rev-vdW-DF2 predicts that H2O* on O-precovered Ru(0001), 11.8 O nm⁻² (periodic surface cell of 1.02 square nanometres) (remark: this method missed its lab check on clean surfaces; the layer rearranges into a higher form than its reference, and a lower one may exist) has an adsorption energy ΔE_ads (exothermic negative) of -0.89 eV and an adsorption energy penalty vs. the clean surface (positive = weaker binding) of -0.28 eV.
r²SCAN+rVV10 predicts that the etch step (*NH)2(*O)SiF + H2O(g) → (*NH)2SiF(OH) + *OH (H2O breaking the Si-O back bond; NH in place of two of the site's O neighbours) on OH-terminated SiO2(101) (α-cristobalite, single silanols, 4.9 OH nm⁻²) (lateral cell size: 1.63 nm²) (remark: this method missed its lab check on barriers) has an energy barrier from the adsorbed reactants to the transition state of 1.93 eV, a barrier height relative to the separated reactants of 1.22 eV and an activation energy of the reverse reaction of 1.09 eV.
hybrid DFT (HSE06) gives substitutional Sn on the W site in freestanding 2H-WS2 monolayer (remark: such values missed their lab check) a (+/0) CTL above the VBM of 0.31 eV, a (+/0) CTL below the CBM of 2.05 eV, a (+1/0) charge transition level relative to the vacuum level of -5.80 eV, a (0/-) CTL above the VBM of 1.25 eV, a (0/-) CTL below the CBM of 1.11 eV and a (0/-1) charge transition level relative to the vacuum level of -4.86 eV.
PBEsol ΔSCF on r²SCAN geometries predicts that an Al atom (bonded to 6 O at 1.87 to 2.09 Å; bonded to the added O; 3.3 Å into the amorphous Al2O3 from the electrode's outer plane) at interstitial O (3.5 Å into the amorphous Al2O3 from the electrode's outer plane) in a stack of amorphous Al2O3 between Mo(110) electrodes with 6.2 more O per nm² (remark: atoms' shifts narrowly missed their lab check; one small model of the interface; the stack has a lower, rebuilt form; includes a wider rearrangement of the stack; the frozen core made Al's shifts 12% off in test molecules) has an Al 2p BE shift vs. the same atom without the defect of -0.26 eV, a contribution of initial-state effects to the aluminum 2p XPS shift compared with the same atom without the defect of -0.36 eV and an Al 2p chemical shift due to final-state effects, relative to the same atom in the defect-free system of 0.10 eV.
PBE0-D3(BJ)//ωB97X-D3(BJ) predicts that gaseous CrMe⁻ (quintet, anion of: methylchromium) has a quintet → septet electronic energy change ΔEel of 0.11 eV.
RPBE gives diffusion of the Si vacancy along the (110) twin boundary in MnP-type NiSi (remark: not checked against measurements) a migration barrier along [001] of 0.61 eV, a migration barrier along [1-10] of 0.61 eV, an excess migration barrier over bulk for the easiest direction of -0.27 eV and a migration barrier in the easiest direction minus the bulk's, plus the segregation energy of -0.84 eV.
ωB97M-V//ωB97X-D3(BJ) predicts that the gas-phase fragmentation of the rearranged VH2⁺ cation to VH⁺ and atomic hydrogen (remark: not checked against measurements) has an energy of dissociation at 0 K of 2.66 eV.
HSE06 on r²SCAN geometries gives a Zn atom (bonded to 4 O; 2.99 Å from the defect) at interstitial H (charge -1; as a hydroxyl; nearest metals Zn at 2.3 Å, Zn at 2.5 Å, Zn at 2.6 Å, In at 2.7 Å and Zn at 3.0 Å) in amorphous In-Zn oxide (In:Zn = 1:3) (remark: such values missed their lab check; a learned potential made the glass; it may ionize in a larger cell; metals trap two of the electrons, and in HSE06 such forms are almost never as stable as charge +1) a zinc-67 quadrupolar coupling C_Q of 11.5 MHz.
r²SCAN on r²SCAN+rVV10 geometries predicts that a surface O atom (bonded to O and 3 Hf; 1.4 Å below the adsorbate-free surface's top heavy atom) beside reacted F2 (split into 2 × F (on Hf)) on hydroxylated monoclinic HfO2 (-111) facet with 2.3 terminal OH and 2.3 μ-OH groups per nm² (0.76 nm⁻² coverage) (remark: other products may be lower) has an O Bader charge (ground state) of -0.71 e.
r²SCAN+rVV10 gives HfO2:Ba (Pca2₁, 6.25% cation-site substitution, 3.12% of O sites vacant for charge balance) (stress-free, Hf30Ba2O62 SQS supercell, one configuration) an effective coordination number of Ba of 6.7, a d_mean(Ba), bond length of 2.599 Å, an effective coordination number of Hf of 6.5, a d_mean(Hf), bond length of 2.125 Å, an effective coordination number of O of 3.2 and a d_mean(O), bond length of 2.126 Å.
RPBE ΔSCF on r²SCAN+rVV10 geometries predicts that a C atom (bonded to 3 F, and to Rh of the surface) of intact adsorbed CF3 on clean Rh(111) (1.01 nm⁻² coverage) (remark: not checked against measurements) has a ΔEB(C 1s) relative to C bound to 4 H in CH4(g), with the adsorbate-free work function φ added to the Fermi-referenced EB of 3.21 eV.
RPBE//r²SCAN+rVV10 gives the reaction H* + H* → H2(g) (recombinative desorption) at an atom of a step's edge and a top atom bonded to it (Si-H and C-H) on vicinal 4H-SiC(000-1) surface with bilayer steps and H termination (2.62 nm² simulation cell) (remark: r2SCAN+rVV10 missed its lab check on barriers) an activation energy of 3.29 eV and a reverse barrier from the adsorbed products of 0.71 eV.
ωB97M-V/C-PCM//B3LYP-D4 predicts that the aqueous cleavage of the Si-Cl bond of SiCl3-Cl by OH⁻ (3 further explicit waters, etchant at 1 mol/L, associative path) (remark: this method missed its lab check) has a relative Gibbs energy of the pre-reactive complex (25 °C, separated reactants as zero) of 36.0 kJ/mol, a Gibbs free energy of the first transition state (Si-O bond formation and H transfer) relative to the separated reactants at 25 °C of 48.8 kJ/mol, a free energy ΔG of the reaction intermediate referenced to infinitely separated reactants (adduct, 25 °C) of -111.7 kJ/mol, a relative free energy of TS2 at 25 °C (Si-Cl cleavage, separated reactants taken as zero) of -104.8 kJ/mol and a free energy of the product complex with respect to the isolated reactants at 25 °C of -143.5 kJ/mol.
transition-state theory on rev-vdW-DF2 gives a single Al adatom on bare θ-TaN(0001), ending in Ta (remark: the same calculation in r2SCAN+rVV10 missed its lab check on barriers; only a scale, as the barrier is under 3 kT) a single-path hopping rate in the most favorable direction at 400 °C of 1.8e+11 s⁻¹.
ωB97M-V//ωB97X-D3(BJ) gives the electron-induced ion-pair dissociation of gaseous MnBr(CO) into CO⁺ and MnBr⁻ (remark: not checked against measurements) a 0 K thermochemical limit for the reaction of 13.21 eV.
r²SCAN+rVV10//rev-vdW-DF2 gives c-[C(CHCH)CCCHCHCH]* + O* → c-[C(CHC)CCCHCHCH]* + OH* on Mo(321) (remark: not checked against measurements) a reaction energy with each species adsorbed separately of 0.29 eV.